AuGa2 (space group Fm-3m, cubic), (111) face, 7.2 Å film by PBE → electronic density of states near the Fermi level (within about 0.2 eV) 0.413 states/eV per atom
In4AlGaAs2Sb4 (space group Cm) by PBEsol → average volume per atom 30 Å^3/atom
LaOI (space group P4/nmm, tetragonal), two-dimensional structure, 1 layer by r2SCAN+rVV10 → conduction band minimum below the vacuum level 3.0 eV
Sn2GeSiO8 (space group Cmm2, orthorhombic), (100) face, 9.6 Å film by HSE06@PBE → calculated min. direct gap 2.648 eV
Ti3TaNb2C6 (space group P2/m, monoclinic) by AM05 (remark: doubtful: it includes the strain energy of another functional's geometry) → formation energy per atom -0.8 eV/atom
Sb4AsTe4Br (space group Cm, monoclinic) by MACE-MPA-0+D3(BJ) (machine-learned potential) → formation energy per atom -0.2 eV/atom
fluorite-type Al2Cu by PBEsol → unit cell dimension a 5.720 Å
Hf2TaC3 (space group I4/mmm, tetragonal), (001) face, 13.7 Å film by PBEsol → electronic density of states near the Fermi level (within about 0.2 eV) 0.186 states/eV per atom
α-Ti (space group P63/mmc), (10-10) surface, 5.0 Å film by LDA → electronic density of states near the Fermi level (within about 0.2 eV) 2.005 states/eV per atom
Ag (space group Fm-3m), (001) surface, 16.2 Å film by PBEsol → electron work function 4.4 eV [experiment: work function = 4.64 eV (fcc, single crystal, (001) face)]
CuO (space group P42/mmc, tetragonal), N-for-O substitution, 25% N by r2SCAN → electronic density of states near the Fermi level (within about 0.4 eV) 0.436 states/eV per atom
HfTi2VO8 (space group Cmm2) by PBEsol → electronic density of states near the Fermi level (within about 0.4 eV) 0.310 states/eV per atom, spin polarisation near the Fermi level 86.87 %, largest single-site spin moment (m_max) 0.715 μB
Fe3W (space group Fm-3m, cubic) by SCAN (remark: doubtful: it includes the strain energy of another functional's geometry) → formation energy per atom 0.1 eV/atom
InGaO3 (space group R-3, rhombohedral), (0001) face, 14.3 Å film by PBEsol → conduction band minimum below the vacuum level 4.6 eV
Si2CGe (space group P3m1, trigonal), neutral interstitial H, 32-atom cell by GFN1-xTB (tight binding) → electronic density of states near the Fermi level (within about 0.4 eV) 0.099 states/eV per atom
zinc-blende CdS (space group F-43m), (110) surface, 6.2 Å film by PW91 → conduction band minimum below the vacuum level 4.1 eV [experiment: CdS (P63mc): electron affinity = 4.5 eV]